| Formula | Case | Theory | Remark | q_Bader(attacked P) [e] | net Bader charge on the departing O [e] | Bader charge of the bromine from the molecule [e] | Transferred-H Bader charge [e] |
|---|---|---|---|---|---|---|---|
| phosphosilicate glass (PSG) with P:Si = 1:8 (Si32P4O74 model) | reaction P-O + HBr → P-Br + H-O of one molecule with one P-O bond, at one 1.6 Å bond picked for a low transition state, with the attacked P bonded to 4 O, and the leaving O to 2 P at an angle of 133° to the bond, with the molecule beside it, before it reacts | r2SCAN+rVV10 | the glass is a bond-switching model | 3.80 | -1.57 | -0.57 | 0.51 |